Computed values

Ca₁₁Si₉As₁₆ (space group No. 1) by r²SCAN shifted to the HSE06 gap => RI at 589 nm (vibration direction 27° from b) 3.68, refractive index (589 nm, 28° from c) 3.75, RI at 589 nm (vibration direction 33° from a) 4.07